Computed values

Task: estimate the PET-OMat-S (machine-learned potential) result for the neutral P vacancy (next to 2 Mo, 1 P and 2 W) in W2Mo2P5As3 (space group No. 8) (36 atoms per supercell, pure elements as reference).
Answer: defect formation enthalpy ΔHf 3.02 eV

Q: What does rMS-RPBEl give for a neutral O interstitial in BaNbP2O8 (space group C2/m) (36-atom cell, from the pure elements) (remark: doubtful: it includes the strain energy of another functional's geometry)?
A: The defect formation enthalpy ΔHf is -2.66 eV.

Q: What does DFT (PBEsol) give for the neutral In vacancy in indium monobromide (space group No. 63) (24-atom simulation cell, Br-rich chemical potentials)?
A: The defect formation enthalpy ΔHf is -0.77 eV.

Q: What does BLYP give for a neutral Ge interstitial in La3Pt4Ge2 (space group No. 12) (27 atoms per supercell, pure elements as reference) (remark: doubtful: it includes the strain energy of another functional's geometry)?
A: The defect formation enthalpy ΔHf is 1.41 eV.

Task: estimate the r²SCAN+SOC result for the neutral Rh vacancy in Ir7Rh (space group No. 225) (32-atom simulation cell, Rh-rich chemical potentials) (remark: doubtful).
Answer: defect formation enthalpy ΔHf 1.73 eV

Q: What does DFT (r2SCAN) give for neutral Al on the Rh site in RuRhAl2 (space group No. 225) (32 atoms per supercell, pure elements as reference) (remark: doubtful)?
A: The defect formation enthalpy ΔHf is 1.49 eV.

Q: What does DFT (PBEsol) give for the neutral Ga vacancy (next to 2 Ga and 10 V) in V5Ga3 (space group No. 119) (32-atom simulation cell, V-rich chemical potentials)?
A: The defect formation enthalpy ΔHf is 2.36 eV.

Q: What does DFT (PBEsol) give for the neutral Pt vacancy in VPtGa (space group No. 107) (27 atoms per supercell, pure elements as reference)?
A: The defect formation enthalpy ΔHf is 2.13 eV.

Q: What does AM05 give for the neutral Rb vacancy in ordered Cs0.5Rb0.5H (space group No. 65) (biaxially strained by +1.2% in the (110) plane, supercell of 32 atoms, pure-element chemical potentials)?
A: The defect formation enthalpy ΔHf is 1.86 eV.

Task: estimate the PET-OMat-S (machine-learned potential) result for the neutral Ba vacancy (9-fold site) in Ba2As (space group No. 62) (24-atom simulation cell, As-rich chemical potentials).
Answer: defect formation enthalpy ΔHf -1.06 eV

Q: What does DFT (PBEsol) give for a neutral O vacancy (site 4 of 5) in MgCdZn3O5 (space group Cm) (30-atom cell, from the pure elements)?
A: The defect formation enthalpy ΔHf is 3.30 eV.

Q: What does DFT (PBEsol) give for a neutral Cu vacancy (site 2 of 2) in Pt2Cu3 (space group C2/m) (30-atom cell, Cu-rich)?
A: The defect formation enthalpy ΔHf is 1.47 eV.

Q: What does hybrid DFT (HSE06) give for the neutral Ba vacancy in Ba2IrAgN (space group No. 123) (30 atoms per supercell, pure elements as reference) (remark: doubtful: it includes the strain energy of another functional's geometry)?
A: The defect formation enthalpy ΔHf is 2.38 eV.

Task: estimate the DFT-LDA result for a neutral N interstitial defect in Sr5Pd2Ag (space group No. 69) (32 atoms per supercell, pure elements as reference) (remark: doubtful: it includes the strain energy of another functional's geometry).
Answer: defect formation enthalpy ΔHf -1.46 eV

Q: What does r²SCAN+D3(BJ)-ATM give for neutral W on the Se site (site 3 of 4) in Nb2WMoSe8 (space group No. 187) (36 atoms per supercell, pure elements as reference) (remark: doubtful: it includes the strain energy of another functional's geometry)?
A: The defect formation enthalpy ΔHf is 4.90 eV.

Q: What does MACE-MPA-0 (machine-learned potential) give for the neutral Ge vacancy (4-fold site) in NiNbGe2 (space group No. 129) (32 atoms per supercell, pure elements as reference)?
A: The defect formation enthalpy ΔHf is 2.69 eV.

Q: What does PET-MAD-S 1.6 (machine-learned potential) give for the neutral W vacancy (12-fold site) in NbW3 (space group No. 131) (32-atom simulation cell, Nb-rich chemical potentials)?
A: The defect formation enthalpy ΔHf is 3.41 eV.

Q: What does WC give for a neutral F interstitial defect in Ga3AlN3As (space group No. 8) (32 atoms per supercell, pure elements as reference) (remark: doubtful: it includes the strain energy of another functional's geometry)?
A: The defect formation enthalpy ΔHf is -2.60 eV.

Q: What does r²SCAN+SOC give for the neutral Hf vacancy (15-fold site) in Hf5Pt3 (space group No. 140) (32-atom simulation cell, Hf-rich chemical potentials) (remark: doubtful: it includes the strain energy of another functional's geometry)?
A: The defect formation enthalpy ΔHf is 2.81 eV.

Task: estimate the LAK result for the neutral As vacancy (site 4 of 4) in Al7P3As4 (space group No. 160) (42 atoms per supercell, pure elements as reference) (remark: doubtful: it includes the strain energy of another functional's geometry).
Answer: defect formation enthalpy ΔHf 4.45 eV

Q: What does DFT (r2SCAN) give for a neutral Se-on-S antisite (site 2 of 2) in a sheet of Sb2SSeTe (20-atom cell, from the pure elements) (remark: doubtful: it includes the strain energy of another functional's geometry)?
A: The defect formation enthalpy ΔHf is 0.03 eV.

Q: What does DFT (r2SCAN) give for neutral Si on the Co site in CoAlSi (space group No. 11) (36 atoms per supercell, pure elements as reference)?
A: The defect formation enthalpy ΔHf is 2.20 eV.

Q: What does rSCAN give for neutral Ag on the Sn site (site 1 of 2) in AgSn4Sb5 (space group No. 139) (50 atoms per supercell, pure elements as reference) (remark: doubtful: it includes the strain energy of another functional's geometry)?
A: The defect formation enthalpy ΔHf is 0.24 eV.

Task: estimate the r²SCAN+rVV10 result for the neutral Ge vacancy (site 6 of 9) in ordered Ge0.5625Si0.4375 (space group No. 160) (48-atom simulation cell, Ge-rich chemical potentials) (remark: doubtful).
Answer: defect formation enthalpy ΔHf 2.69 eV

Q: What does SevenNet-l3i5 (machine-learned potential) give for a neutral Ga vacancy (site 1 of 4) in In3Ga4Sb7 (space group P1) (28-atom cell, from the pure elements)?
A: The defect formation enthalpy ΔHf is 0.97 eV.

Q: What does DFT (PBEsol) give for the neutral Pd vacancy (site 1 of 4) in V2Pd9Bi (space group No. 123) (24 atoms per supercell, pure elements as reference)?
A: The defect formation enthalpy ΔHf is 0.77 eV.

Q: What does DFT-LDA give for neutral Ti on the Zn site in dizinc titanate (space group No. 227) (28 atoms per supercell, pure elements as reference) (remark: doubtful: it includes the strain energy of another functional's geometry)?
A: The defect formation enthalpy ΔHf is -1.69 eV.

Task: estimate the WC result for a neutral N-on-P antisite (site 2 of 3) in Ga6NP3As2 (space group P1) (24-atom cell, from the pure elements) (remark: doubtful: it includes the strain energy of another functional's geometry).
Answer: defect formation enthalpy ΔHf 1.27 eV

Q: What does DFT (r2SCAN) give for the neutral Ga vacancy (site 2 of 4) in Ga4Al2PAs5 (space group No. 6) (24 atoms per supercell, pure elements as reference) (remark: doubtful)?
A: The defect formation enthalpy ΔHf is 4.23 eV.

Q: What does DFT (PBEsol) give for a neutral C interstitial defect in Zr4InTe8 (space group No. 166) (26 atoms per supercell, pure elements as reference)?
A: The defect formation enthalpy ΔHf is 1.80 eV.

Q: What does PET-OMat-S (machine-learned potential) give for the neutral Ni vacancy (7-fold site) in SrCaNi4Sn2 (space group No. 187) (32 atoms per supercell, pure elements as reference)?
A: The defect formation enthalpy ΔHf is 0.17 eV.

Task: estimate the DFT (PBEsol) result for neutral Se on the Ge site in Ni3GeSe4 (space group No. 121) (32 atoms per supercell, pure elements as reference).
Answer: defect formation enthalpy ΔHf 1.05 eV